Calculated properties

r²SCAN+rVV10 gives YNbPd2Se5 (Cm) a net magnetic moment μ of 0.0 Bohr magnetons per atom. r2SCAN predicts that Nb₃N₄ (P6₃/m) has a net magnetic moment μ of 0.0 Bohr magnetons per atom. r2SCAN predicts that Sc5C2 (I41/a) has a net magnetic moment μ of 0.0 Bohr magnetons per atom. r2SCAN gives SrBi2NiSe5 (C2/m) a net magnetic moment μ of 0.0 Bohr magnetons per atom. r2SCAN predicts that Hf4Ta5W10 (R3m) has a net magnetic moment μ of 0.0 Bohr magnetons per atom. r²SCANh gives NaFe₄In₂SbO₁₂ (Pmma) a net magnetic moment μ of 0.0 Bohr magnetons per atom. r2SCAN gives BaCoN (P63/mmc) (remark: the magnetic order is undecided) a net magnetic moment μ of 0.7 Bohr magnetons per atom. r²SCAN+rVV10 predicts that Zn₃ZrS₅ (Pmc2₁) has a net magnetic moment μ of 0.0 Bohr magnetons per atom. r²SCAN+rVV10 predicts that Co5SiP2 (P4/nmm) has a net magnetic moment μ of 0.0 Bohr magnetons per atom. r²SCAN+U+rVV10 predicts that Ta₂VO₇ (C2) (remark: the magnetic order is undecided) has a net magnetic moment μ of 0.1 Bohr magnetons per atom. r²SCAN+U gives CuPdO₂ (P4₂/mmc) a net magnetic moment μ of 0.0 Bohr magnetons per atom. HSEsol predicts that Zn₂Sb₂Te₅ (R-3m) has a net magnetic moment μ of 0.0 Bohr magnetons per atom. r2SCAN gives Nb₄MoN₃ (I4mm) a net magnetic moment μ of 0.0 Bohr magnetons per atom. r2SCAN predicts that Pb₂TiTcO₆ (C2/m) has a net magnetic moment μ of 0.0 Bohr magnetons per atom. r²SCAN+rVV10 predicts that Ga3S7 (Cc) has a net magnetic moment μ of 0.0 Bohr magnetons per atom. r2SCAN predicts that Y₄B₃ (P-31m) (remark: the magnetic order is undecided) has a net magnetic moment μ of 0.0 Bohr magnetons per atom. r2SCAN gives LaIr₂Al₃ (Cmcm) a net magnetic moment μ of 0.0 Bohr magnetons per atom. r2SCAN gives W₉Si (P4₂/mmc) a net magnetic moment μ of 0.0 Bohr magnetons per atom. r2SCAN predicts that Ca₅Pm₇Tl₂Sn₂N₄ (P2/m) (remark: 4f moments left out) has a net magnetic moment μ of 0.0 Bohr magnetons per atom. r²SCAN+rVV10 gives ZnAl₂TaS₆ (P-1) a net magnetic moment μ of 0.0 Bohr magnetons per atom. r2SCAN gives YTi₃N₅ (Cmcm) a net magnetic moment μ of 0.0 Bohr magnetons per atom. r²SCAN+U gives Pt2CrTiO6 (Cmmm) (remark: the magnetic order is undecided) a net magnetic moment μ of 0.2 Bohr magnetons per atom. r2SCAN predicts that MoFeSi (Ama2) has a net magnetic moment μ of 0.0 Bohr magnetons per atom. r2SCAN predicts that LaCu3O6 (P31m) has a net magnetic moment μ of 0.0 Bohr magnetons per atom. HSE06 gives Fe₃AlO₆ (R3) a net magnetic moment μ of 0.5 Bohr magnetons per atom. r2SCAN gives RuO₂ (Pbcn) a net magnetic moment μ of 0.0 Bohr magnetons per atom. r2SCAN gives AgGaSiO₅ (P1) (remark: the magnetic order is undecided) a net magnetic moment μ of 0.0 Bohr magnetons per atom. r2SCAN gives Ti₄NbAl (P3m1) a net magnetic moment μ of 0.0 Bohr magnetons per atom. r²SCAN+rVV10 predicts that HgBe4Se5 (C2) has a net magnetic moment μ of 0.0 Bohr magnetons per atom. r2SCAN predicts that NbN₂ (I4/mmm) has a net magnetic moment μ of 0.0 Bohr magnetons per atom. r2SCAN predicts that Lu₂Ta₃ReRu₉Sn₅ (I-4m2) has a net magnetic moment μ of 0.0 Bohr magnetons per atom. r2SCAN predicts that Cs2TeI4Cl2 (C2/m) has a net magnetic moment μ of 0.0 Bohr magnetons per atom.